DFT results

## MgIr2Ga (Fm-3m)
PET-OMat-S (machine-learned potential) results
formation energy per atom: -0.45 eV/atom

## intermetallic TaCuAl (I4mm)
HSE06 results
remark: doubtful: it includes the strain energy of another functional's geometry
formation energy per atom: -0.22 eV/atom

## rubidium silver hydride Rb₄AgH₅ (R3̄m)
PET-MAD-S 1.6+D3(BJ) (machine-learned potential) results
formation energy per atom: -0.03 eV/atom

## Cu2ZnGeSe2STe (P1)
PET-MAD-S 1.6 (machine-learned potential) results
formation energy per atom: -0.41 eV/atom

## ZrAlSe (P4/nmm)
RPA@r²SCAN results
remark: doubtful: it includes the strain energy of another functional's geometry
formation energy per atom: -0.97 eV/atom

## dehydroxylated pyrophyllite (Al₂Si₄O₁₁) (P1̄)
LDA results
remark: doubtful: it includes the strain energy of another functional's geometry
formation energy per atom: -3.20 eV/atom

## zirconium nickel antimonide ZrNi₂Sb (P6₃/mmc)
HSE06 results
formation energy per atom: -0.68 eV/atom

## intermetallic BaIrZn₃ (I4mm)
vdW-DF results
remark: doubtful: it includes the strain energy of another functional's geometry
formation energy per atom: -0.28 eV/atom

## Cu2CdGeSe3Te (Cm)
optB86b-vdW results
remark: doubtful: it includes the strain energy of another functional's geometry
formation energy per atom: -0.25 eV/atom

## barium copper phosphide BaCu₂P₂ (I4/mmm)
HSE06 results
remark: doubtful: it includes the strain energy of another functional's geometry
formation energy per atom: -0.54 eV/atom

## scandium telluride Sc₂Te (P3̄m1)
MACE-MPA-0 (machine-learned potential) results
formation energy per atom: -0.61 eV/atom

## francium sodium gallium fluoride Fr₂NaGaF₆ (Fm3̄m)
PBEsol results
formation energy per atom: -2.77 eV/atom

## intermetallic CaAuAg₃ (I4mm)
LDA results
remark: doubtful: it includes the strain energy of another functional's geometry
formation energy per atom: -0.22 eV/atom

## Pb₃ZnSTe₃ (R3m)
r2SCAN results
formation energy per atom: -0.45 eV/atom

## Re2GaC (R3m)
RPA@r²SCAN results
formation energy per atom: 0.31 eV/atom

## intermetallic ScCu₄Ga (Cmmm)
r²SCAN+SOC results
formation energy per atom: -0.27 eV/atom